First-principles data

(111)-oriented tetragonal La3Tb surface (space group I4/mmm) by r²SCAN → surface energy 0.8 J/m²